DFT results

We ran PET-MAD-S 1.6 (machine-learned potential) on TiWMoC2 (space group R3m) and found that its bulk modulus is 243 GPa.
When rhombohedral TiVMoC2 (titanium vanadium molybdenum carbide) (space group R3m, rhombohedral) is calculated with PBEsol, the lowest optical phonon at the zone centre (negative if imaginary) is 156.3 cm⁻¹, the resistivity from phonons at 300 K (in the basal plane) is 19.91 μΩ cm, the resistivity from phonons at 300 K (along c) is 19.14 μΩ cm, the electron-phonon coupling constant λ is 0.331 and the electrons' mean free path at 300 K is 7.589 nm.
When orthorhombic HfZrTi2N4 (hafnium zirconium titanium nitride) (space group Cmmm, orthorhombic) is calculated with PBEsol, the volume is 10.6 Å³/atom.
We ran PBEsol on HSE06 bands + SOC on ScInAlN3 (space group P3m1) and found that its hole mobility at 300 K (in the basal plane) is 44.70 cm²/(V s), its hole mobility at 300 K (along c) is 156.5 cm²/(V s), its hole mobility at 300 K (along the stress) is 156.5 cm²/(V s) and its hole mobility at 300 K (across the stress, on average) is 44.70 cm²/(V s).
When scheelite SrWO4 (space group I4_1/a, tetragonal) is calculated with PBE, the theoretical smallest direct gap is 4.443 eV.
We ran PBEsol on pyrite-type MgSe2 (remark: without LO-TO splitting) and found that its top optical phonon is 266 cm-1.
We ran PET-OMAD-S (machine-learned potential) on cubic Laves phase ZrV2 and found that its lowest optical phonon at the zone centre (negative if imaginary) is 132.5 cm⁻¹.
We ran PBEsol on tetragonal InAl2AsSb2 (space group I-4m2, tetragonal) (remark: without LO-TO splitting) and found that its top optical phonon is 331 cm-1.